DFT results

| formula | system | functional | remark | result |
|---|---|---|---|---|
| amorphous GeSe network | reaction Ge-Ge + H2O → Ge-OH + H-Ge of one molecule with one Ge-Ge bond, for one 2.56 Å bond taken as typical, between an attacked Ge with 1 Se and 2 Ge nearest neighbours and a leaving Ge with 1 Se and 3 Ge at 98°, 128° and 132° to the bond | r2SCAN+rVV10 | a learned potential made the glass | calculated Γ-point band gap of the cell before the molecule is introduced 0.90 eV; calculated HOMO–LUMO gap of the reactant-complex cell at Γ 0.79 eV |
| amorphous La2Si2O7 network | reaction Si-O + HCl → Si-Cl + H-O of one molecule with one Si-O bond, at a typical Si–O–Si linkage of 118°, breaking bond 1.66 Å, target Si bonded to 4 O, leaving O to 2 Si | PBE0-D3(BJ) on r2SCAN+rVV10 geometries | a learned potential made the glass; the molecule splits at another bond first | calculated HOMO–LUMO gap of the product cell at Γ 6.92 eV |
| amorphous TiO2 network | reaction Ti-O + CH3OH → Ti-OCH3 + H-O of one molecule with one Ti-O bond, at one Ti–O–Ti linkage of 155°, 1.93 Å breaking bond selected for a low-energy final state, target Ti bonded to 5 O, leaving O to 2 Ti | PBE0-D3(BJ) on r2SCAN+rVV10 geometries | a learned potential made the glass; the attacked bond doesn't fully break | calculated gamma-point energy gap of the simulation cell at the TS geometry 4.82 eV; calculated HOMO–LUMO gap of the product cell at Γ 4.49 eV |
| amorphous InGaZnO4 | reaction Ga-O + HBr → Ga-Br + H-O of one molecule with one Ga-O bond, at one 1.84 Å bond picked as typical, with the attacked Ga bonded to 4 O, and the leaving O to 2 Ga and 1 Zn at angles of 118° and 122° to the bond | PBE0-D3(BJ) on r2SCAN+rVV10 geometries | a learned potential made the glass; the molecule falls apart with no barrier; the attacked bond doesn't fully break | calculated HOMO–LUMO gap of the product cell at Γ 3.15 eV |
| amorphous SnO2 network | reaction Sn-O + CH3OH → Sn-OCH3 + H-O of one molecule with one Sn-O bond, single typical site: bond length 2.13 Å, Sn under attack with 6 O neighbors, departing O with 3 Sn neighbors and angles to the bond of 99° and 105° | PBE0-D3(BJ) on r2SCAN+rVV10 geometries | a learned potential made the glass; the molecule falls apart with no barrier; the attacked bond doesn't fully break | calculated HOMO–LUMO gap of the product cell at Γ 2.92 eV |
| Si30C10O55H30 model of organosilicate glass (SiCOH) with a methyl-to-silicon ratio of 1:3 | reaction Si-O + H2S → Si-SH + H-O of one molecule with one Si-O bond, at a typical Si–O–Si linkage of 137°, breaking bond 1.62 Å, target Si bonded to 4 O, leaving O to 2 Si | r2SCAN+rVV10 | the glass is a bond-switching model | calculated Γ-point band gap of the cell before the molecule is introduced 6.16 eV; calculated HOMO–LUMO gap of the reactant-complex cell at Γ 4.68 eV |
| amorphous HfSiO4 | reaction Si-O + CH3OH → Si-OCH3 + H-O of one molecule with one Si-O bond, at one 1.6 Å bond picked for a low transition state, with the attacked Si bonded to 4 O, and the leaving O to 2 Si at an angle of 130° to the bond | PBE0-D3(BJ) on r2SCAN+rVV10 geometries | a learned potential made the glass | calculated Γ-point band gap of the cell before the molecule is introduced 6.72 eV |
| silicon-rich amorphous SiN:H containing 13 at.% hydrogen (modeled as Si52N56H16) | reaction Si-H + H2 → Si-H + H2 of one molecule with one Si-H bond, attacked site SiH_1N_1Si_2, representative 1.49 Å bond, leaving H bound to 1 Si | PBE0-D3(BJ) on r2SCAN+rVV10 geometries | the glass is a bond-switching model | calculated Γ-point band gap of the cell before the molecule is introduced 4.08 eV; calculated HOMO–LUMO gap of the reactant-complex cell at Γ 4.07 eV; calculated gamma-point energy gap of the simulation cell at the TS geometry 4.02 eV; calculated HOMO–LUMO gap of the product cell at Γ 4.08 eV |
| amorphous Ga2O3 network | reaction Ga-O + NH3 → Ga-NH2 + H-O of one molecule with one Ga-O bond, single reaction site picked for a low TS: breaking bond 1.78 Å, first shell of attacked Ga 4 O, first shell of leaving O 2 Ga, angle at leaving atom 140° | PBE0-D3(BJ) on r2SCAN+rVV10 geometries | a learned potential made the glass; the attacked bond doesn't fully break | calculated gamma-point energy gap of the simulation cell at the TS geometry 4.42 eV; calculated HOMO–LUMO gap of the product cell at Γ 4.48 eV |
| amorphous SiC:H dielectric whose H atomic fraction is 42% (represented by Si40C44H60) | reaction Si-Si + HBr → Si-Br + H-Si of one molecule with one Si-Si bond, at one 2.39 Å bond picked for a low transition state, for a low product and as typical, with the attacked Si bonded to 2 C and 2 Si, and the leaving Si to 1 H, 2 C and 1 Si at angles of 98°, 116° and 116° to the bond | r2SCAN+rVV10 | the glass is a bond-switching model | calculated Γ-point band gap of the cell before the molecule is introduced 2.84 eV; calculated HOMO–LUMO gap of the reactant-complex cell at Γ 2.74 eV; calculated gamma-point energy gap of the simulation cell at the TS geometry 2.50 eV; calculated HOMO–LUMO gap of the product cell at Γ 2.85 eV |
| amorphous Zr2Al2O7 network | reaction Al-O + H2 → Al-H + H-O of one molecule with one Al-O bond, at a representative 1.73 Å Al–O bond, with the attacked Al coordinated by 4 O, and the leaving O by 2 Al and 1 Zr at 117° and 130° to that bond | PBE0-D3(BJ) on r2SCAN+rVV10 geometries | a learned potential made the glass; the attacked bond doesn't fully break | calculated gamma-point energy gap of the simulation cell at the TS geometry 4.83 eV; calculated HOMO–LUMO gap of the product cell at Γ 5.41 eV |
| amorphous SrTiO3 | reaction Ti-O + H2 → Ti-H + H-O of one molecule with one Ti-O bond, at one 1.99 Å bond picked as typical, with the attacked Ti bonded to 5 O, and the leaving O to 2 Ti and 2 Sr at angles of 86°, 97° and 101° to the bond | PBE0-D3(BJ) on r2SCAN+rVV10 geometries | a learned potential made the glass | calculated Γ-point band gap of the cell before the molecule is introduced 5.50 eV; calculated HOMO–LUMO gap of the reactant-complex cell at Γ 5.45 eV |
| amorphous Zn2SiO4 network | reaction Si-O + CH3OH → Si-OCH3 + H-O of one molecule with one Si-O bond, at one 1.58 Å bond chosen for a low-energy saddle point, where the Si under attack has 4 O neighbours and the leaving O has 1 Si and 1 Zn, its other bond lying at 136° to this one | r2SCAN+rVV10 | a learned potential made the glass; the attacked bond doesn't fully break | calculated HOMO–LUMO gap of the product cell at Γ 2.65 eV |